formula; symmetry; case; theory; remark; volume per atom [Å³ per atom]
Hf5Ga2C3; R-3m; -; GGA-PBEsol; -; 15.2
Sc4AsP2Te; Cmmm; -; GGA-PBEsol; -; 20.0
Ti2AlN; P6_3/mmc; -0.5% isotropic strain within the (0001) plane; optB86b-vdW; -; 13.0
Sc2C; P-3m1; -; optPBE-vdW; -; 18.1
ordered InAs0.5P0.25Sb0.25; I-4; +1% isotropic strain within the (001) plane; GFN1-xTB (tight binding); -; 29.2
MgZn3Se3Te; Cm; -; MACE-MPA-0 (machine-learned potential); -; 26.1
SrMgAl4; P6/mmm; -1% uniaxial deformation along [11-20]; mBEEF; -; 22.3
PdZn3; I4/mmm; -; DFT-LDA; -; 13.0
Ag4Cl3Br; I-42m; -; SevenNet-0 (machine-learned potential); -; 28.7
Mn2FeGe; F-43m; -; HSE03; doubtful; 15.1
ordered Al0.5Ga0.5VO4; C2/m; -; r²SCAN; -; 11.1
TlSnSe3; P-31m; -; r2SCAN+D3(BJ); -; 28.7
RbNiSe2; I-4m2; -; GGA-PBEsol; -; 24.5
SrMgRh2Ge2; P-3m1; -; HSE; -; 19.4
ordered BeZn0.5Hg0.5S2; P-42m; -; PET-OMat-S (machine-learned potential); -; 18.6
Al7As5Sb2; R3m; P = 1.5 GPa; HSE; -; 24.2